- Ni7Pt (Fm-3m), Au substituting for Ni (next to 12 Ni), 14.3% Au: LDA (VWN) N(E) within ~0.4 eV of E_F 1.576 states/eV per atom, spin polarization ratio near the Fermi energy -56.33 %, net spin magnetisation per cell 3.886 μ_B, largest on-site spin moment 0.612 μ_B
- bcc vanadium metal, Hf_V defect, on 1 of 32 sublattice sites: LDA (VWN) N(E) within ~0.4 eV of E_F 1.626 states/eV per atom
- HfTiSi2 (Pmn21), Zr substituting for Hf, 25% Zr: PBE+rVV10L N(E) within ~0.4 eV of E_F 0.362 states/eV per atom
- WHfN (P31m, no. 157), Hf_W[0] defect, cell size N_atoms = 27: LDA N(E) within ~0.4 eV of E_F 0.310 states/eV per atom
- SnPb3Ge4 (I-42m): PBE N(E) within ~0.4 eV of E_F 0.151 states/eV per atom
- Mo3WGe4Si4 (P4mm, no. 99), V_Si[0] defect (next to 4 Ge, 5 Mo and 1 Si), cell size N_atoms = 24: r2SCAN N(E) within ~0.4 eV of E_F 0.382 states/eV per atom
- Ni2Sr2SiGe (Pmm2, no. 25): PBEsol N(E) within ~0.4 eV of E_F 0.802 states/eV per atom
- AuBe5-type Cu5Zr, N_i[0] defect, cell size N_atoms = 24: PBE N(E) within ~0.4 eV of E_F 0.404 states/eV per atom
- Pt2SSe3 (Pm, no. 6), In_Pt defect (next to 2 S and 4 Se), doped with 25% indium: PBEsol N(E) within ~0.4 eV of E_F 0.269 states/eV per atom
- body-centered tetragonal elemental tin (I4/mmm, no. 139), Pb_Sn defect, doped with 6.25% lead: r2SCAN (remark: doubtful) N(E) within ~0.4 eV of E_F 0.476 states/eV per atom
- SiSn (R-3m, no. 166), Al_Sn defect, doped with 12.5% aluminum: PBE N(E) within ~0.4 eV of E_F 0.216 states/eV per atom
- V2HfH4 (I41/a, no. 88): PBE N(E) within ~0.4 eV of E_F 0.488 states/eV per atom
- MoWTi2Si4 (Pmm2, no. 25): vdW-DF-C09 N(E) within ~0.4 eV of E_F 0.444 states/eV per atom
- Zr3C (P6322, no. 182): r2SCAN N(E) within ~0.4 eV of E_F 0.872 states/eV per atom
- Al3Cu (P4/mmm, no. 123), V_Cu[0] defect, cell size N_atoms = 32: LDA (remark: doubtful) N(E) within ~0.4 eV of E_F 0.366 states/eV per atom
- In2Ag9Au (Cmmm, no. 65): WC N(E) within ~0.4 eV of E_F 0.295 states/eV per atom
- monoclinic disilver telluride: r2SCAN (remark: doubtful) N(E) within ~0.4 eV of E_F 0.038 states/eV per atom
- Mo2Hf2C3 (R3m, no. 160), W_Mo defect (3-fold site), on 1 of 8 sublattice sites: PBEsol N(E) within ~0.4 eV of E_F 0.431 states/eV per atom
- Zn3CdPt3Li (P-4m2, no. 115): WC N(E) within ~0.4 eV of E_F 0.322 states/eV per atom
- BiInAg2Li4 (R3m, no. 160): PBE N(E) within ~0.4 eV of E_F 0.257 states/eV per atom
- Sn2CuAu (P3m1, no. 156): r2SCAN (remark: doubtful) N(E) within ~0.4 eV of E_F 0.306 states/eV per atom
- orthorhombic palladium monogermanide, (010)-oriented surface, 3.6 Å thick: PBE N(E) within ~0.4 eV of E_F 0.546 states/eV per atom
- MnFeNi6 (Fm-3m), Ti substituting for Mn, 1 in 4: PBEsol N(E) within ~0.4 eV of E_F 0.868 states/eV per atom, spin polarization ratio near the Fermi energy -23.77 %, net spin magnetisation per cell 32.47 μ_B, largest on-site spin moment 3.150 μ_B
- NiPtFeTa (P4mm, no. 99), Pd_Pt defect, doped with 12.5% palladium: PBEsol N(E) within ~0.4 eV of E_F 0.939 states/eV per atom, spin polarization ratio near the Fermi energy -39.50 %, net spin magnetisation per cell 27.87 μ_B, largest on-site spin moment 2.930 μ_B
- Hf3ZrTi2N6 (P-1), Nb substituting for Ti, 1 in 4: LDA N(E) within ~0.4 eV of E_F 0.355 states/eV per atom
- dhcp palladium, C_i[0] defect, cell size N_atoms = 36: PBEsol N(E) within ~0.4 eV of E_F 1.613 states/eV per atom
- 3R-calcium disilicide: PBEsol (remark: doubtful: the average over energy may be far from the value at the Fermi level itself, and can even change the other way) N(E) within ~0.4 eV of E_F 0.225 states/eV per atom
- β-AuTi3, Ag_Au defect, doped with 12.5% silver: r2SCAN N(E) within ~0.4 eV of E_F 1.020 states/eV per atom
- Co2Fe (P-3m1, no. 164): PBE N(E) within ~0.4 eV of E_F 1.156 states/eV per atom, spin polarization ratio near the Fermi energy -43.04 %, largest on-site spin moment 2.339 μ_B
- WTaTe4 (P-6m2, no. 187), Nb_W defect, on 1 of 4 sublattice sites: rev-vdW-DF2 (remark: doubtful) N(E) within ~0.4 eV of E_F 0.491 states/eV per atom
- VMoN2 (P-3m1), neutral N vacancy, 36-atom cell: r2SCAN N(E) within ~0.4 eV of E_F 0.469 states/eV per atom
- zeta′-SnAu5, V_Au[0] defect (next to 9 Au and 3 Sn), cell size N_atoms = 24: PBE+D3(BJ) N(E) within ~0.4 eV of E_F 0.298 states/eV per atom